DFT (r2SCAN) predicts that a neutral Pt monovacancy (VPt) in RuPt in No. 123 (32-atom cell, Pt-rich growth conditions) has an energy of formation of 2.0 eV. DFT-LDA gives the (010) face of Ba₂PdPH in No. 11 (d_slab = 8.8 Å) an E_vac − E_VBM of 2.8 eV. DFT (r2SCAN) predicts that the (100) face of InAl₂As₂Sb in No. 119 (d_slab = 6.3 Å) has an E_vac − E_VBM of 5.1 eV. r²SCAN+D3(BJ)-ATM+SOC gives a neutral H interstitial (Hᵢ) in HfZrTi₃N₅ in No. 160 (40-atom supercell) a density of states within about 0.4 eV of the Fermi energy of 0.365 states/eV per atom. optPBE-vdW predicts that a neutral O monovacancy (VO) (site 2 of 3) in La₃InO₃ in No. 12 (28-atom supercell) (remark: doubtful) has a density of states within about 0.4 eV of the Fermi energy of 0.323 states/eV per atom. hybrid DFT (HSE06) predicts that a substitutional Cl impurity (ClC) (site 2 of 2) in hexagonal graphite (carbon) (Cl doping level: 2.78%) has a calculated energy of the lowest unoccupied state relative to the highest occupied state of 0.000 eV. DFT (r2SCAN) gives La₂Y₃GaSe₄ in No. 8 (remark: doubtful: it includes the strain energy of another functional's geometry) an E_f of -1.9 eV per atom. DFT (r2SCAN) predicts that the (110) face of NiCuAl in No. 107 (d_slab = 8.2 Å) has a surface energy γ of 1.6 J m⁻². DFT (r2SCAN) gives weberite Na₂NiCrF₇ (remark: not the ground state) a maximum local spin moment of 2.567 μ_B. DFT (r2SCAN) predicts that the (110) face of Hf₅Ru₄In in No. 123 (d_slab = 9.0 Å) has a workfunction of 4.4 eV. DFT (r2SCAN) predicts that a neutral P vacancy in PdSi3P4 in I-42m (32-atom cell) (remark: doubtful) has a total spin magnetic moment of the cell of 0.183 μ_B and a maximum local spin moment of 0.033 μ_B. DFT (PBEsol) gives the (100) surface of Hf2WIrO8 in Cmm2 (10.2 Å film) (remark: doubtful: the cell isn't fully relaxed) a density of states within about 0.2 eV of the Fermi energy of 0.413 states/eV per atom. hybrid DFT (HSE06) gives the (112̄0) face of In₃Ga₂P₂Sb₃ in No. 160 (d_slab = 8.6 Å) a calculated band gap of 1.4 eV. PBEsol+SOC predicts that Cs2MgMnF6 in P4/mmm has a maximum local spin moment of 4.567 μ_B and a max. abs. orbital moment on a single atom of 0.000 μ_B. MGGAC predicts that a film with its surfaces parallel to the (010) planes of Hf₃Pd₂NiGaAl₂ (~12 Å slab cut parallel to {10-10} of the hexagonal parent structure, with Pt occupying the outermost Pd sites) has a calculated band gap of 0.0 eV. DFT (PBEsol) predicts that ErTlSe2 in R-3m has a mean atomic volume of 27 A^3/atom. hybrid DFT (HSE06) predicts that the (010) surface of NiAsS in Pca21 (5.6 Å film) (remark: doubtful: it includes the strain energy of another functional's geometry) has a surface energy γ of 0.7 J m⁻². BEEF-vdW gives Ti₂NbAl₅ in No. 139 (remark: doubtful: it includes the strain energy of another functional's geometry) an E_f of -0.4 eV per atom. DFT (r2SCAN) gives the (110) face of AuNiSb in No. 216 (d_slab = 4.2 Å) a surface energy γ of 1.0 J m⁻². r²SCAN-L predicts that Co incorporated on the Ni sublattice (CoNi) in Sc₃PdNi₂ in No. 123 (substituted fraction x = 1/8) (remark: doubtful: it includes the strain energy of another functional's geometry) has a substitutional energy of 0.3 eV. evGW0@r²SCAN gives the (010) face of InAlPSb in No. 9 (d_slab = 4.2 Å) a calculated Eg (direct) of 3.452 eV. r²SCAN+rVV10 predicts that the (100) face of Nb₈Mn in No. 139 (d_slab = 14.5 Å) has a surface energy γ of 2.7 J m⁻². DFT (r2SCAN) predicts that the (110) face of Cs₂KNiF₆ in No. 225 (d_slab = 9.4 Å) has a mean nearest-neighbour (NN) spacing of 2.179 Å, a film thickness (nucleus to nucleus) of 8.604 Å and a shortest interatomic contact of 1.789 Å. SevenNet-0+D3(BJ) (machine-learned potential) predicts that Rb₂HOCl in No. 11 has an E_f of -1.7 eV per atom. MGGAC predicts that the (110) face of LiScPdSn in No. 216 (d_slab = 6.8 Å) has a workfunction of 2.9 eV. DFT (PBEsol) predicts that Cd₄SnSe₅ in No. 139 has a density of states within about 0.2 eV of the Fermi energy of 0.173 states/eV per atom. DFT (PBEsol) gives FeRhCo₂ in No. 119 a mean atomic volume of 11 A^3/atom. DFT-LDA gives Au incorporated on the Mo sublattice (AuMo) in ZrMoSi in No. 62 (Au doping level: 25%) a density of states within about 0.4 eV of the Fermi energy of 0.560 states/eV per atom. DFT (PBEsol) predicts that Pb incorporated on the Ge sublattice (PbGe) (site 3 of 4) in GeSiC in No. 1 (substituted fraction x = 1/8) has a substitutional energy of 1.5 eV. DFT (PBEsol) gives Fe₃Ga in No. 139 an a of 4.005 Å, a unit-cell edge length c of 5.670 Å, a theoretical density of 8.663 g/cm3, a mean nearest-neighbour (NN) spacing of 2.453 Å and a mean Ga–neighbor distance (8 nearest neighbors) of 2.453 Å. optB88-vdW predicts that the (110) surface of Ba4PtAg2 in C2/m (13.5 Å film) has a workfunction of 2.6 eV. HSE12s+SOC predicts that a (100) film of Pd4Au5 (about 8 Å thick ({110} on the underlying cubic axes), with Cu for the outermost Au) has a calculated band gap of 0.0 eV.